First-principles data

When InAlP2S8 (space group P222) is calculated with r2SCAN+rVV10 (remark: elastically unstable), the elastic constant (C11) is 64.2 GPa, the elastic constant (C12) is -0.1 GPa, the elastic constant (C13) is 7.7 GPa, the elastic constant (C22) is 63.7 GPa, the elastic constant (C23) is 5.2 GPa and the elastic constant (C33) is 10.2 GPa.
We ran r2SCAN+rVV10 on triclinic C18H24O2 (space group P-1) and found that its elastic constant (C45) is -0.1 GPa, its elastic constant (C46) is -1.0 GPa and its elastic constant (C56) is 2.4 GPa.
We ran r2SCAN+rVV10 on monoclinic La4GaTe3 (lanthanum gallium telluride) (space group P2/c) and found that its elastic constant (C11) is 94.0 GPa, its elastic constant (C12) is 29.1 GPa, its elastic constant (C13) is 44.3 GPa, its elastic constant (C22) is 92.6 GPa, its elastic constant (C23) is 43.0 GPa and its elastic constant (C33) is 77.7 GPa.
We ran r2SCAN on YbAuSi (space group Imm2) and found that its elastic constant (C44) is 56.8 GPa, its elastic constant (C55) is 64.5 GPa and its elastic constant (C66) is 50.9 GPa.
We ran r2SCAN on tetragonal La5InS8 (lanthanum indium sulfide) (space group I-4) and found that its elastic constant (C16) is 8.2 GPa.
We ran r2SCAN on orthorhombic SrYCuSe2S (space group Cmcm) and found that its elastic constant (C11) is 124 GPa, its elastic constant (C12) is 35.2 GPa, its elastic constant (C13) is 26.7 GPa, its elastic constant (C22) is 88.8 GPa, its elastic constant (C23) is 36.0 GPa and its elastic constant (C33) is 114 GPa.
We ran r2SCAN on Y4Pd2Zn (space group R-3m) and found that its elastic constant (C11) is 99.9 GPa, its elastic constant (C12) is 60.2 GPa, its elastic constant (C13) is 55.2 GPa, its elastic constant (C33) is 92.1 GPa, its elastic constant (C44) is 35.4 GPa and its elastic constant (C14) is 8.1 GPa.
When orthorhombic Sc2MoRu3 intermetallic (space group Cmmm) is calculated with r2SCAN, the elastic constant (C11) is 303 GPa, the elastic constant (C12) is 149 GPa, the elastic constant (C13) is 94.3 GPa, the elastic constant (C22) is 309 GPa, the elastic constant (C23) is 127 GPa and the elastic constant (C33) is 338 GPa.
When monoclinic Nb9MoO25 (niobium molybdenum oxide) (space group C2) is calculated with r2SCAN+U, the elastic constant (C46) is 0.1 GPa.
When monoclinic Bi5Fe2O12 (bismuth iron oxide) (space group C2/m) is calculated with r2SCAN+U, the elastic constant (C44) is 46.1 GPa, the elastic constant (C55) is 46.5 GPa, the elastic constant (C66) is 48.7 GPa, the elastic constant (C15) is 19.5 GPa, the elastic constant (C25) is -1.5 GPa and the elastic constant (C35) is -13.5 GPa.
We ran r2SCAN on BaAgCr2O8 (space group P-1) and found that its elastic constant (C24) is 1.1 GPa, its elastic constant (C25) is 0.7 GPa, its elastic constant (C26) is 9.7 GPa, its elastic constant (C34) is -16.8 GPa, its elastic constant (C35) is 6.7 GPa and its elastic constant (C36) is 3.8 GPa.
When hexagonal Zr3Rh2In3 intermetallic (space group P-62m) is calculated with r2SCAN, the elastic constant (C11) is 210 GPa, the elastic constant (C12) is 95.4 GPa, the elastic constant (C13) is 90.8 GPa, the elastic constant (C33) is 177 GPa and the elastic constant (C44) is 68.3 GPa.
We ran r2SCAN on LaRh5Si2 (space group Immm) and found that its elastic constant (C44) is 44.2 GPa, its elastic constant (C55) is 119 GPa and its elastic constant (C66) is 66.4 GPa.
We ran r2SCAN on tetragonal HfNbPd intermetallic (space group P4/nmm) and found that its elastic constant (C11) is 219 GPa, its elastic constant (C12) is 113 GPa, its elastic constant (C13) is 120 GPa, its elastic constant (C33) is 249 GPa, its elastic constant (C44) is 40.6 GPa and its elastic constant (C66) is 85.7 GPa.
When monoclinic YCrOTe2 (space group C2/m) is calculated with r2SCAN, the elastic constant (C44) is 33.6 GPa, the elastic constant (C55) is 32.0 GPa, the elastic constant (C66) is 29.7 GPa, the elastic constant (C15) is 13.3 GPa, the elastic constant (C25) is 3.9 GPa and the elastic constant (C35) is 9.6 GPa.
When beta-lithium gallate is calculated with r2SCAN, the elastic constant (C11) is 181 GPa, the elastic constant (C12) is 72.8 GPa, the elastic constant (C13) is 56.2 GPa, the elastic constant (C22) is 148 GPa, the elastic constant (C23) is 55.1 GPa and the elastic constant (C33) is 163 GPa.
When carobbiite (potassium fluoride) is calculated with r2SCAN, the elastic constant (C11) is 77.4 GPa, the elastic constant (C12) is 14.4 GPa and the elastic constant (C44) is 12.3 GPa. When it is measured, the C11 is 64.9 GPa (cubic, single crystal, 295 K), the C12 is 14.6 GPa (NaCl type, single crystal, 298 K) and the C44 is 12.5 GPa (rocksalt).
When triclinic Cu3Co3Te2O16 (space group P1) is calculated with r2SCAN+U, the elastic constant (C24) is 8.5 GPa, the elastic constant (C25) is 0.6 GPa, the elastic constant (C26) is -0.6 GPa, the elastic constant (C34) is 6.9 GPa, the elastic constant (C35) is -1.4 GPa and the elastic constant (C36) is -1.3 GPa.
We ran r2SCAN+rVV10 on triclinic C4H10BClN2O (space group P-1) and found that its elastic constant (C24) is -2.1 GPa, its elastic constant (C25) is 1.8 GPa, its elastic constant (C26) is -4.6 GPa, its elastic constant (C34) is -4.3 GPa, its elastic constant (C35) is -1.4 GPa and its elastic constant (C36) is -1.1 GPa.
We ran r2SCAN on monoclinic Ti4CN3 (space group P2/c) and found that its elastic constant (C44) is 217 GPa, its elastic constant (C55) is 210 GPa, its elastic constant (C66) is 204 GPa, its elastic constant (C15) is -9.2 GPa, its elastic constant (C25) is 15.1 GPa and its elastic constant (C35) is 2.5 GPa.
We ran r2SCAN+rVV10 on trigonal La3As2Te (space group P-3m1) and found that its elastic constant (C11) is 118 GPa, its elastic constant (C12) is 35.7 GPa, its elastic constant (C13) is 49.9 GPa, its elastic constant (C33) is 102 GPa, its elastic constant (C44) is 54.7 GPa and its elastic constant (C14) is 21.0 GPa.
We ran r2SCAN+rVV10 on orthorhombic BaMg2ZnSe4 (barium magnesium zinc selenide) (space group Cmcm) and found that its elastic constant (C44) is 10.9 GPa, its elastic constant (C55) is 32.3 GPa and its elastic constant (C66) is 36.0 GPa.
We ran r2SCAN on monoclinic CaCuScS3 (calcium copper scandium sulfide) (space group P21/m) and found that its elastic constant (C44) is 34.7 GPa, its elastic constant (C55) is 38.7 GPa, its elastic constant (C66) is 48.8 GPa, its elastic constant (C15) is -6.3 GPa, its elastic constant (C25) is -0.4 GPa and its elastic constant (C35) is 6.6 GPa.
We ran r2SCAN on Sc12Cu6In (space group Im-3) and found that its elastic constant (C11) is 122 GPa, its elastic constant (C12) is 54.0 GPa and its elastic constant (C44) is 39.3 GPa.